Computed values

compound & space group & case & theory & remark & result \\
\hline
Co2Pt & Pnma & - & DFT-r2SCAN & - & density of states within about 0.4 eV of the Fermi level 0.814 states/eV per atom; spin polarisation near the Fermi level -71.81 %; largest spin moment on one atom 2.116 μB \\
WNi14Ga & P4/mmm & point defect V_Ni^{0} (site 3 of 5), 32 atoms per supercell & DFT-r2SCAN & - & density of states within about 0.4 eV of the Fermi level 0.973 states/eV per atom; spin polarisation near the Fermi level -57.38 %; net spin moment of the cell 11.79 μB; largest spin moment on one atom 1.000 μB \\
ordered Ba2.5Ca0.5Mg2(101) surface & P4/mmm & slab thickness = 16.7 Å & DFT-r2SCAN & - & density of states within about 0.2 eV of the Fermi level 1.153 states/eV per atom \\
Cu4Zn8Sn & C2/m & Cd substituting for Zn (14-fold site), 1 in 16 & DFT-r2SCAN & - & density of states within about 0.4 eV of the Fermi level 0.284 states/eV per atom \\
MgMoN2 & P63/mmc & Cu substituting for Mo, 1 in 8 & DFT-r2SCAN & doubtful: the moment doesn't fit the electron count, so bands are partly filled on this k-mesh & net spin moment of the cell 2.125 μB; largest spin moment on one atom 0.374 μB \\
In2Al4AsPSb4 & Cm & - & DFT-HSE06 & - & mean distance from P to its 4 nearest neighbours 2.544 Å; mean distance from As to its 4 nearest neighbours 2.611 Å \\
Y2ScAlO6 & C2/m & point defect Cl_O (3-fold site), site fraction 1/36 & DFT (LDA) & - & net spin moment of the cell 1 μB; largest spin moment on one atom 0.312 μB \\
TaNbW6 & P4/mmm & neutral W vacancy (site 1 of 3), 32-atom cell & DFT-r2SCAN & - & mean outward shift of the defect site's first shell of neighbours -0.014 Å; largest shift of a host atom 0.014 Å \\
TiW4CN4 & Amm2 & point defect V_N^{0} (site 4 of 4), 50 atoms per supercell & DFT-r2SCAN & - & mean outward shift of the defect site's first shell of neighbours 0.035 Å; largest shift of a host atom 0.044 Å \\
Ti3Cr3CN5 & P3m1 & point defect V_Cr^{0} (site 1 of 3), 48 atoms per supercell & DFT-r2SCAN & not the ground state & mean outward shift of the defect site's first shell of neighbours 0.071 Å; largest shift of a host atom 0.102 Å \\
Fe5Co & P-3m1 & - & r²SCAN+rVV10 & - & density of states within about 0.4 eV of the Fermi level 1.346 states/eV per atom \\
HfTaW2Si2 & Fmm2 & - & DFT (LDA) & - & density of states within about 0.4 eV of the Fermi level 0.676 states/eV per atom \\
WMoS2Te2 & P2/m & - & HSE06+D3 & - & lattice constant a 5.736 Å; lattice constant b 3.310 Å; lattice constant c 13.34 Å; density 7.854 g/cm³; mean distance to the nearest neighbour 2.494 Å; β of the conventional cell 90.04 ° \\
Mg6ZnIn2 & P-62m & point defect Cd_Mg (12-fold site), site fraction 1/18 & DFT-PBEsol & - & density of states within about 0.4 eV of the Fermi level 0.391 states/eV per atom \\
V4Cr5 & I4/mmm & (100) surface, 8.6 Å film & DFT-r2SCAN & - & work function 3.91 eV \\
KIrTe2 & C2/m & - & PBEsol0 & - & calculated band gap 2.00 eV \\
Ti3Ta2NbRu6 & I4/mmm & point defect V_Ru^{0} (next to 2 Nb, 2 Ta and 4 Ti), 24 atoms per supercell & DFT-r2SCAN & - & mean outward shift of the defect site's first shell of neighbours -0.069 Å; largest shift of a host atom 0.091 Å \\
Fe4Pt3Ni & C2/m & - & DFT-PBEsol & - & net spin moment of the cell 51.26 μB; largest spin moment on one atom 2.842 μB \\
Zr4PtSi(101) surface & P4/mcc & slab thickness = 8.3 Å & DFT-r2SCAN & - & surface energy 1.89 J/m2 \\
Pb4Sn2Se5Te & P3m1 & point defect Se_Sn^{0} (site 2 of 2), 36 atoms per supercell & DFT-r2SCAN & - & mean outward shift of the defect site's first shell of neighbours 0.184 Å; largest shift of a host atom 0.917 Å \\
Ta8VCr3Fe4 & P4/mmm & - & PET-OMat-S (machine-learned potential) & - & volume 14.6 Å³/atom \\
La2Rh3Au & R-3m & point defect V_Au^{0}, 24 atoms per supercell & DFT (LDA) & - & density of states within about 0.4 eV of the Fermi level 0.768 states/eV per atom \\
In2F3(010) surface & C2/m & slab thickness = 4.3 Å & PET-MAD-S 1.6 (machine-learned potential) & - & surface energy 0.33 J/m2 \\
IrPd3As8 & R-3 & point defect Sb_As (next to 1 As and 3 Pd), site fraction 1/16 & DFT-r2SCAN & - & density of states within about 0.4 eV of the Fermi level 0.310 states/eV per atom \\